Computed values

1. Ni2GaS3 (Cc), (010) surface, 5.4 Å film: MACE-MPA-0 (machine-learned potential) surface energy 0.47 J/m2